PBEsol ΔSCF on r2SCAN+rVV10 geometries gives a C atom (in a molecule with no bond to the surface; bonded to 3 H and N; one of 2 alike) of intact adsorbed HNMe2 on α-cristobalite SiO2 (101) with silanol number αOH = 4.9 nm⁻² (single silanols) (coverage 0.61 per nm²) (remark: its lab check passed, but had no case like this) a C 1s core ionization energy (relative to the vacuum level of the surface with no adsorbate, calibrated using one experimental peak) of 291.28 eV.